Relaxed structures from a DFT study of an O vacancy near the interface of HfO2 on In-terminated InP(001)

They can include metastable forms and reference structures, such as a clean host or a free molecule. Learned potentials proposed many of the starting structures, and made any amorphous part.

A reaction's end (H3Hf40In48O90P40, charge +1), relaxed in r2SCAN:
221
Lattice="11.8136 0 0 0 11.8136 0 -0.8021 0.7051 27.9106" pbc="T T T"
O 1.343 1.71 0.176
In 9.119 5.665 0.242
In 11.675 8.891 0.235
In 5.266 9.329 0.228
H 9.679 10.552 0.278
In 8.77 0.208 0.625
In 11.541 3.163 0.793
In 2.734 0.203 1.129
P 7.139 4.554 1.501
P 1.335 4.907 1.632
P 3.992 7.618 1.609
P 10.056 7.56 1.648
P 6.935 10.592 1.723
P 4.321 1.978 1.825
P 1.043 10.428 1.96
P 9.999 1.756 2.162
In 5.619 6.124 2.99
In 8.469 9.065 3.102
In 2.653 3.402 3.215
In 11.569 6.14 3.212
In 5.607 0.262 3.299
In 2.641 8.982 3.332
In 8.411 3.275 3.375
In 11.49 0.187 3.472
P 7.04 7.564 4.588
P 1.26 1.764 4.679
P 10.02 4.725 4.708
P 4.202 4.762 4.675
P 9.934 10.456 4.716
P 4.098 10.57 4.713
P 7.039 1.702 4.811
P 1.14 7.574 4.791
In 11.5 3.179 6.144
In 5.606 9.06 6.135
In 2.639 0.244 6.21
In 8.543 0.178 6.219
In 5.547 3.215 6.213
In 2.679 6.132 6.218
In 8.517 6.165 6.179
In 11.46 9.067 6.228
P 10.061 1.662 7.629
P 1.163 4.638 7.633
P 4.086 1.732 7.681
P 7.065 4.659 7.661
P 4.121 7.645 7.664
P 9.993 7.596 7.685
P 7.074 10.497 7.662
P 1.131 10.582 7.654
In 8.562 3.134 9.085
In 5.572 6.135 9.131
In 11.501 6.11 9.117
In 2.6 9.098 9.137
In 5.586 12.02 9.071
In 2.577 3.171 9.17
In 8.557 9.061 9.201
In 11.488 12.019 9.196
P 7.096 1.633 10.542
P 10.059 4.58 10.559
P 4.024 4.713 10.592
P 7.089 7.533 10.62
P 1.114 7.612 10.607
P 4.085 10.607 10.554
P 1.116 1.711 10.685
P 10.067 10.5 10.693
In 5.55 3.148 11.878
In 5.584 9.104 11.947
In 8.61 6.017 12.05
In 2.535 6.163 12.145
In 8.514 11.959 12.096
In 2.653 12.066 12.105
In -0.308 3.235 12.185
In -0.318 8.981 12.246
P 7.05 4.515 13.411
P 4.202 1.753 13.493
P 4.099 7.72 13.451
P 6.997 10.476 13.51
P 9.925 1.737 13.59
P 1.314 10.484 13.611
P 0.989 4.809 13.743
P 9.965 7.415 13.656
In 2.924 3.532 14.702
In 5.674 6.197 14.658
In 11.267 11.759 14.691
In 8.118 2.885 15.016
In 8.277 8.828 14.984
In 5.288 11.741 15.04
In 2.634 8.864 15.211
O 9.997 10.149 15.267
In 11.112 6.063 15.538
O 4.116 5.136 15.567
H 7.92 11.991 15.609
H 1.376 7.746 15.734
O 7.363 0.938 15.828
O 7.052 7.191 15.896
O 9.668 4.577 16.164
O 2.67 3.285 16.775
O 3.745 9.452 16.812
O -0.321 11.705 16.758
O 7.164 3.188 16.916
O 11.004 7.745 16.994
Hf 10.586 9.749 17.116
O 0.471 5.587 17.294
O 8.504 8.959 17.259
Hf 3.544 5.131 17.485
O 5.039 1.175 17.772
Hf 8.802 3.974 17.778
Hf 4.653 10.848 17.788
O 9.168 1.917 17.874
O 2.837 7.007 17.891
Hf 7.267 7.288 17.914
O 6.718 11.084 17.887
Hf 7.105 1.315 18.074
O 0.595 2.286 18.142
O 0.672 9.467 18.137
Hf 3.285 2.032 18.233
O 5.295 6.213 18.272
Hf 0.811 7.44 18.277
Hf 10.917 0.953 18.36
O 4.589 3.718 18.433
O 2.846 11.809 18.378
O 9.707 10.969 18.468
O 5.989 8.631 18.562
Hf 0.337 4.128 18.673
O 7.638 5.371 18.671
O 2.196 4.746 19.111
Hf 7.995 10.027 19.111
O 10.188 4.065 19.238
Hf 4.212 7.735 19.311
O 3.999 9.828 19.524
O 6.72 2.734 19.646
Hf 5.95 4.619 19.608
O 8.482 7.832 19.567
Hf 1.842 10.396 19.578
O 0.358 11.728 19.6
O 2.146 8.218 19.939
O 7.739 12.193 19.937
O -0.27 7.16 20.039
O 3.121 2.465 20.162
O 10.425 1.501 20.506
O 4.191 5.555 20.558
O 0.4 4.119 20.711
O 6.767 9.857 20.809
O 9.543 9.902 20.77
O 5.086 12.165 20.795
Hf 2.383 4.335 21.142
Hf 9.705 7.262 21.136
Hf 10.274 3.399 21.291
O 4.772 7.991 21.322
Hf 10.955 11.472 21.262
Hf 6.839 1.485 21.372
O 0.589 9.911 21.359
Hf 4.87 10.213 21.376
O 2.837 11.139 21.443
O 6.519 5.046 21.561
O 9.371 5.345 21.659
Hf 1.073 7.85 21.669
Hf 3.459 1.3 21.78
O 8.308 2.874 22.002
Hf 8.179 10.1 22.223
O 2.036 2.737 22.308
O 1.859 6.032 22.336
Hf 5.023 6.206 22.374
O 5.077 2.268 22.48
O 8.356 8.056 22.506
O 0.442 12.293 22.58
O 11.159 7.729 22.666
O 6.912 11.722 22.746
O 9.663 11.352 22.858
O 2.34 8.803 22.988
O -0.613 3.345 23.05
O 3.939 4.617 23.128
Hf 7.922 4.646 23.169
Hf 1.652 10.743 23.217
O 4.73 10.235 23.387
O 2.758 0.777 23.719
Hf 0.742 2.144 23.834
O 6.562 6.132 23.865
O 4.046 6.866 24.154
O -0.068 10.019 24.216
O 6.647 3.334 24.348
O 9.114 6.032 24.288
O 8.026 9.9 24.288
Hf 4.686 3.096 24.407
Hf 2.243 5.725 24.391
O 9.057 3.525 24.603
O 2.159 3.656 24.646
Hf 8.029 7.798 24.562
Hf 6.268 11.06 24.632
O 10.846 0.958 24.733
O 0.156 5.996 24.714
O 6.013 8.475 24.778
Hf 3.766 8.884 24.784
Hf 9.907 10.874 24.82
O 5.225 1.005 24.906
Hf -0.11 8.091 24.903
O 2.465 10.43 25.092
Hf 10.419 4.794 25.284
O 1.959 7.672 25.263
O 9.803 8.617 25.371
O 8.004 12.077 25.382
Hf 7.914 2.217 25.637
Hf 5.5 6.612 25.743
O -0.078 3.3 25.774
Hf 3.388 12.164 25.756
O 1.443 1.287 25.882
O 5.009 4.665 25.944
O 4.844 10.512 26.067
O 3.724 2.459 26.359
O 7.378 6.932 26.406
Hf -0.575 1.262 26.622
Hf 1.856 3.337 26.627
O 2.227 5.306 26.621
O 4.187 7.859 26.647
O 10.725 11.123 26.72
O 9.471 2.118 26.985
O 0.165 8.263 26.987
O 9.805 5.149 27.181
O 6.78 2.32 27.283
In 1.981 7.23 27.498
O 3.126 11.652 27.714
In 5.145 3.512 27.811

A reaction's end (H3Hf40In48O90P40, charge +1), relaxed in r2SCAN:
221
Lattice="11.8136 0 0 0 11.8136 0 -0.8021 0.7051 27.9106" pbc="T T T"
In 9.196 5.576 0.119
O 1.291 1.611 0.208
In 5.296 9.197 0.225
In 11.629 8.836 0.263
H 9.8 10.474 0.523
In 8.835 0.162 0.606
In 11.549 3.124 0.727
In 2.738 0.106 1.101
P 7.176 4.532 1.448
P 3.991 7.531 1.607
P 10.024 7.462 1.637
P 1.309 4.847 1.672
P 6.959 10.537 1.677
P 4.296 1.926 1.784
P 1.048 10.36 1.965
P 10.025 1.743 2.144
In 5.65 6.072 2.958
In 8.473 9.02 3.07
In 5.618 0.212 3.242
In 2.671 3.34 3.211
In 11.546 6.104 3.223
In 8.417 3.255 3.329
In 2.663 8.925 3.316
In 11.508 0.156 3.436
P 7.048 7.527 4.578
P 1.26 1.73 4.682
P 4.22 4.727 4.657
P 10.008 4.683 4.716
P 9.948 10.425 4.686
P 4.11 10.535 4.695
P 7.039 1.677 4.766
P 1.145 7.545 4.784
In 11.498 3.146 6.135
In 5.616 9.025 6.113
In 2.658 0.219 6.191
In 8.553 0.16 6.166
In 5.569 3.194 6.191
In 2.7 6.11 6.189
In 8.525 6.145 6.174
In 11.477 9.055 6.207
P 10.051 1.633 7.626
P 1.157 4.64 7.599
P 7.091 10.483 7.624
P 4.104 1.718 7.664
P 7.069 4.647 7.669
P 4.141 7.61 7.665
P 10.008 7.587 7.673
P 1.145 10.569 7.654
In 5.62 12.008 9.032
In 8.568 3.124 9.079
In 2.584 3.189 9.107
In 11.523 6.114 9.105
In 2.63 9.087 9.117
In 5.6 6.128 9.16
In 8.57 9.061 9.165
In 11.488 12 9.188
P 7.101 1.614 10.544
P 10.058 4.595 10.543
P 4.14 10.593 10.532
P 1.125 1.744 10.625
P 4.018 4.689 10.591
P 1.134 7.628 10.602
P 7.116 7.576 10.638
P 10.061 10.477 10.703
In 5.521 3.1 11.868
In 5.632 9.145 11.996
In 2.659 12.074 11.982
In -0.291 3.258 12.14
In 8.605 6.017 12.051
In 2.591 6.213 12.127
In 8.551 11.974 12.097
In -0.321 8.959 12.261
P 6.976 4.527 13.324
P 4.167 1.663 13.524
P 4.163 7.759 13.495
P 1.3 10.588 13.488
P 9.963 1.743 13.559
P 7.072 10.505 13.621
P 1.057 4.824 13.668
P 10.022 7.345 13.697
In 2.943 3.516 14.671
In 5.713 6.191 14.722
In 11.344 11.851 14.75
In 8.121 2.885 14.882
In 8.441 8.858 15.019
In 2.905 9.341 15.049
In 5.663 12.055 15.061
O 10.292 10.075 15.231
O 4.103 5.144 15.579
In -0.429 6.119 15.573
H 8.621 4.261 15.875
O 7.157 7.156 15.909
O 6.911 1.626 15.97
O 4.305 10.648 16.062
H 1.902 8.514 16.186
O 2.457 3.245 16.683
O -0.213 11.829 16.802
O 10.677 4.675 16.949
O 11.217 7.757 17.007
O 1.115 5.757 17.064
Hf 10.736 9.811 17.131
O 8.602 9.088 17.167
Hf 3.137 5.2 17.346
O 4.853 1.239 17.731
O 6.697 11.344 17.729
O 9.034 2.056 17.773
Hf 8.935 4.17 17.846
O 3.145 7.176 17.886
Hf 7.327 7.454 17.916
O 6.968 3.801 17.978
Hf 4.714 10.959 17.985
Hf 6.955 1.626 18.154
Hf 3.045 2.043 18.233
O 0.744 9.47 18.221
O 0.653 2.366 18.308
O 5.829 8.84 18.252
O 9.711 11.141 18.276
Hf 10.848 1.072 18.414
O 4.223 3.893 18.38
Hf 0.992 7.456 18.357
O 2.793 11.792 18.478
Hf 0.203 4.247 18.566
O 5.768 6.339 18.681
O 8.566 5.941 18.831
Hf 7.999 10.317 18.981
O 1.946 5.091 19.2
O 10.163 3.81 19.344
Hf 4.369 7.733 19.405
O 8.332 8.266 19.515
Hf 5.731 4.473 19.581
O 3.956 9.797 19.55
O 0.299 11.713 19.589
Hf 1.815 10.382 19.71
O 7.67 0.52 19.838
O 6.136 2.536 19.908
O -0.409 7.088 19.979
O 2.136 8.149 20.017
O 3.017 2.52 20.159
O 10.389 1.456 20.528
O 4.09 5.533 20.592
Hf 9.415 6.898 20.571
O 6.732 9.923 20.643
O 9.487 10.227 20.577
O 0.302 4.1 20.701
O 4.957 12.109 20.725
Hf 2.256 4.358 21.156
Hf 10.965 11.478 21.307
Hf 6.725 1.386 21.434
Hf 10.281 3.322 21.377
O 4.859 7.987 21.405
O 0.536 9.867 21.404
O 6.461 4.966 21.512
Hf 4.906 10.231 21.467
O 2.807 11.084 21.527
O 9.273 5.142 21.589
Hf 3.341 1.282 21.767
Hf 0.984 7.785 21.768
O 8.229 2.715 22.011
Hf 8.208 9.926 22.049
O 8.478 7.893 22.246
O 1.954 2.731 22.333
O 1.826 5.973 22.42
Hf 4.994 6.131 22.374
O 4.971 2.119 22.536
O 6.73 11.426 22.649
O 0.482 12.276 22.627
O 9.621 11.25 22.838
O -0.532 7.651 22.934
Hf 7.843 4.503 23.144
O 2.253 8.723 23.072
O -0.636 3.387 23.206
O 3.93 4.554 23.182
Hf 1.641 10.682 23.303
O 4.593 10.162 23.449
O 2.773 0.786 23.777
O 6.572 6.082 23.81
Hf 0.757 2.081 23.921
O 8.085 9.732 24.12
O 9.124 5.86 24.172
O 4.058 6.822 24.172
O 6.55 3.251 24.314
O -0.065 9.98 24.276
Hf 4.591 2.994 24.418
Hf 8.109 7.657 24.409
Hf 2.262 5.647 24.479
O 8.94 3.363 24.62
Hf 6.285 10.791 24.611
O 10.854 0.867 24.728
O 2.186 3.565 24.712
O 6.082 8.47 24.727
O 0.203 5.876 24.819
Hf 9.879 10.75 24.787
Hf -0.089 8.007 24.923
Hf 3.726 8.801 24.861
O 5.321 0.87 24.966
Hf 10.442 4.604 25.123
O 2.447 10.375 25.161
O 9.796 8.492 25.344
O 7.981 11.874 25.338
O 1.99 7.576 25.398
Hf 7.763 2.036 25.578
Hf 5.553 6.56 25.711
O -0.073 3.17 25.818
Hf 3.46 12.075 25.785
O 1.453 1.183 25.943
O 4.986 4.633 25.948
O 4.843 10.39 26.081
O 7.463 6.853 26.288
O 3.744 2.364 26.377
Hf -0.621 1.144 26.625
Hf 1.858 3.211 26.696
O 2.223 5.181 26.715
O 4.319 7.806 26.67
O 10.668 11.015 26.71
O 9.367 1.9 26.933
O 9.836 5.013 27.077
O 0.114 8.172 27.071
O 6.755 2.247 27.286
In 1.84 7.074 27.614
O 3.195 11.573 27.746
In 5.155 3.487 27.794

A reaction's end (H3Hf40In48O90P40, charge +1), relaxed in r2SCAN:
221
Lattice="11.8136 0 0 0 11.8136 0 -0.8021 0.7051 27.9106" pbc="T T T"
In 9.196 5.575 0.124
O 1.291 1.615 0.204
In 11.661 8.818 0.26
In 5.298 9.242 0.263
In 8.853 0.173 0.62
H 9.828 10.493 0.571
In 11.574 3.144 0.743
In 2.736 0.123 1.114
P 7.175 4.538 1.444
P 4.002 7.546 1.605
P 10.032 7.468 1.628
P 1.337 4.871 1.663
P 6.973 10.563 1.69
P 4.299 1.938 1.79
P 1.049 10.369 1.961
P 10.036 1.769 2.145
In 5.661 6.088 2.957
In 8.489 9.033 3.067
In 2.679 3.363 3.213
In 11.559 6.115 3.214
In 5.625 0.233 3.252
In 8.425 3.277 3.327
In 2.671 8.942 3.312
In 11.513 0.172 3.432
P 7.058 7.544 4.571
P 1.267 1.746 4.673
P 4.229 4.748 4.654
P 10.017 4.702 4.71
P 9.954 10.443 4.681
P 4.115 10.551 4.691
P 7.048 1.702 4.762
P 1.151 7.561 4.774
In 11.505 3.163 6.128
In 5.624 9.041 6.106
In 2.662 0.237 6.184
In 8.561 0.184 6.158
In 5.579 3.215 6.186
In 2.704 6.129 6.183
In 8.533 6.165 6.168
In 11.485 9.071 6.197
P 4.11 1.739 7.65
P 10.059 1.653 7.618
P 1.162 4.66 7.589
P 7.091 10.511 7.606
P 1.148 10.587 7.643
P 7.075 4.669 7.661
P 4.144 7.63 7.655
P 10.015 7.608 7.662
In 5.62 12.031 9.02
In 2.593 3.209 9.094
In 8.579 3.151 9.071
In 5.598 6.145 9.15
In 11.523 6.131 9.097
In 2.631 9.106 9.107
In 8.58 9.099 9.14
In 11.492 12.015 9.18
P 7.109 1.632 10.523
P 10.066 4.617 10.537
P 4.138 10.617 10.521
P 1.137 1.762 10.604
P 4.02 4.705 10.584
P 7.117 7.616 10.595
P 1.129 7.652 10.59
P 10.059 10.501 10.695
In 5.565 3.137 11.852
In 8.597 6.067 12.009
In 5.63 9.155 11.967
In 2.645 12.081 11.971
In -0.308 3.232 12.129
In 2.577 6.225 12.106
In 8.566 12.025 12.094
In -0.323 8.988 12.25
P 6.994 4.588 13.289
P 4.155 1.716 13.491
P 4.142 7.784 13.467
P 1.281 10.621 13.502
P 9.921 1.799 13.56
P 1.036 4.836 13.644
P 7.078 10.509 13.591
P 10.022 7.368 13.682
In 2.923 3.551 14.656
In 5.699 6.216 14.675
In 11.311 11.909 14.739
In 5.568 12.021 14.944
In 8.434 8.86 15.015
In 2.878 9.337 15.029
In 8.406 3.385 15.058
O 10.242 10.134 15.232
O 4.106 5.157 15.569
In -0.438 6.125 15.563
H 7.848 0.886 15.875
O 7.059 1.448 15.91
O 7.14 7.17 15.89
O 4.304 10.637 16.044
H 1.914 8.501 16.191
O 2.465 3.242 16.669
O -0.245 11.852 16.803
O 10.665 4.703 16.962
O 11.228 7.782 16.973
O 1.118 5.759 17.057
Hf 10.733 9.836 17.119
O 8.602 9.085 17.177
Hf 3.143 5.194 17.339
O 4.883 1.237 17.7
O 8.986 1.965 17.85
Hf 8.923 4.111 17.825
O 6.715 11.333 17.797
O 3.147 7.165 17.885
Hf 7.325 7.425 17.897
O 6.959 3.743 18.023
Hf 4.726 10.944 17.967
Hf 3.058 2.042 18.219
O 5.822 8.821 18.233
O 0.746 9.484 18.208
Hf 6.951 1.589 18.291
O 0.673 2.358 18.302
Hf 0.988 7.468 18.333
O 9.726 11.123 18.321
Hf 10.854 1.082 18.448
O 4.234 3.879 18.366
Hf 0.204 4.242 18.549
O 2.817 11.788 18.467
O 5.773 6.321 18.692
O 8.579 5.909 18.794
Hf 8.018 10.273 19.009
O 1.962 5.047 19.184
O 10.178 3.703 19.301
Hf 4.375 7.731 19.394
O 8.308 8.225 19.513
O 3.967 9.794 19.544
Hf 5.724 4.456 19.597
O 0.315 11.715 19.604
Hf 1.822 10.379 19.702
O -0.412 7.076 19.948
O 7.665 12.31 19.927
O 6.116 2.516 19.975
O 2.134 8.148 19.999
O 3.027 2.501 20.152
O 10.389 1.423 20.558
O 4.085 5.493 20.6
Hf 9.416 6.878 20.556
O 9.493 10.161 20.599
O 0.283 4.121 20.689
O 6.731 9.891 20.66
O 4.96 12.093 20.75
Hf 2.244 4.336 21.142
Hf 10.961 11.44 21.313
Hf 10.28 3.302 21.368
O 4.846 7.964 21.4
O 0.54 9.847 21.394
Hf 6.715 1.372 21.514
O 6.463 4.953 21.518
Hf 4.904 10.214 21.475
O 2.804 11.067 21.525
O 9.268 5.12 21.56
Hf 3.33 1.264 21.766
Hf 0.993 7.771 21.755
O 8.234 2.702 22.027
Hf 8.201 9.9 22.071
O 1.93 2.707 22.315
O 8.472 7.868 22.251
O 1.832 5.956 22.406
Hf 4.988 6.111 22.374
O 4.95 2.096 22.559
O 0.469 12.244 22.634
O 6.721 11.399 22.675
O 9.611 11.231 22.843
O -0.527 7.633 22.917
Hf 7.846 4.489 23.146
O 2.259 8.708 23.057
O -0.647 3.359 23.194
O 3.929 4.533 23.195
Hf 1.638 10.66 23.304
O 4.589 10.14 23.459
O 2.756 0.764 23.776
O 6.568 6.062 23.815
Hf 0.744 2.057 23.917
O 8.08 9.706 24.138
O 9.127 5.843 24.161
O 4.058 6.802 24.166
O 6.551 3.217 24.3
O -0.073 9.957 24.271
Hf 4.588 2.98 24.434
Hf 8.105 7.631 24.415
Hf 2.258 5.624 24.461
O 8.934 3.355 24.633
Hf 6.275 10.763 24.636
O 10.844 0.847 24.735
O 2.175 3.541 24.7
O 6.069 8.451 24.747
O 0.197 5.852 24.806
Hf 9.877 10.732 24.794
Hf -0.095 7.98 24.912
Hf 3.718 8.776 24.864
O 5.307 0.841 24.98
Hf 10.436 4.591 25.138
O 2.438 10.352 25.163
O 9.796 8.459 25.348
O 7.973 11.854 25.346
O 1.981 7.555 25.364
Hf 7.762 2.018 25.584
Hf 5.544 6.535 25.713
O -0.081 3.151 25.809
Hf 3.444 12.057 25.787
O 1.444 1.166 25.945
O 4.998 4.604 25.948
O 4.826 10.361 26.103
O 7.458 6.829 26.289
O 3.735 2.351 26.377
Hf -0.624 1.131 26.632
Hf 1.853 3.202 26.685
O 2.229 5.169 26.697
O 4.274 7.746 26.665
O 10.66 10.999 26.714
O 9.364 1.887 26.933
O 9.843 5.014 27.083
O 0.147 8.168 27.059
O 6.754 2.24 27.288
In 1.898 7.084 27.582
In 5.155 3.474 27.804
O 3.187 11.587 27.754
